PBEsol predicts that ordered Ta1.5Nb2.5Al0.5Ga0.5Ge (P1) has a calculated energy band gap of 0.00 eV. HSE06 predicts that NiGe (P4/nmm) has a wavenumber of the lowest-lying optical phonon at the Brillouin zone centre (negative if imaginary) of 126.5 cm^-1. OFR2 gives V2InN (P63/mmc) an E_f of -0.74 eV atom⁻¹. r²SCAN gives CdHg2Zn2Se5 (I-4m2) (+2% biaxial strain in the (001) plane, other dimensions held) a wavenumber of the lowest-lying optical phonon at the Brillouin zone centre (negative if imaginary) of 22.40 cm^-1. HISS predicts that ordered AlTe0.5Se0.5 (C2) has an average DOS within approximately ±0.4 eV of the Fermi level of 0.323 states/eV per atom and a mixing energy relative to AlTe and AlSe in the Fm-3m structure of 13.53 meV/atom. r²SCAN gives ordered Mg0.4Zn0.6Se0.8Te0.2 (Imm2) (remark: without LO-TO splitting) a highest-frequency Γ mode without LO–TO splitting of 333 cm^-1. AM05 gives CoNi3Al2 (P2/m) a net magnetization of 0.28 Bohr magnetons per atom. PBEsol gives anticotunnite Li2S an E_f of -1.32 eV atom⁻¹. In experiments on Li2S (Fm-3m), the formation enthalpy is -441.4 kJ/mol (298.15 K). SevenNet-l3i5+D3(BJ) (machine-learned potential) gives Rb2CaZnF6 (Fm-3m) a polycrystalline longitudinal elastic wave velocity vl of 4.986 km s⁻¹, a transverse elastic wave velocity in the polycrystal of 2.740 km s⁻¹ and a Debye temperature from elastic constants of 360.8 K. MACE-MPA-0 (machine-learned potential) gives InGaS2Se (Cm) (biaxially strained by +2.25% in the (001) plane) an atomic volume of 27.3 Å³/atom. LDA gives YSn (Cmcm) an average DOS within approximately ±0.2 eV of the Fermi level of 0.578 states/eV per atom and an average Fermi velocity of 4.376 10⁵ m/s. HSE06 gives Sn3NO4F3 (R3) (remark: doubtful: it includes the strain energy of another functional's geometry) an E_f of -1.28 eV atom⁻¹. PET-OMat-S (machine-learned potential) predicts that CaZrIr (P4/nmm) has an atomic volume of 25.0 Å³/atom. TM gives LiZrIrPb (F-43m) a mh* (harmonic average over directions) of 0.629 m_0. PBEsol gives ScZrNi2 (Cmmm) an average DOS within approximately ±0.4 eV of the Fermi level of 0.919 states/eV per atom. MACE-MPA-0 (machine-learned potential) gives Ca2Pb3Bi2O2 (P-4m2) an E_f of -0.99 eV atom⁻¹.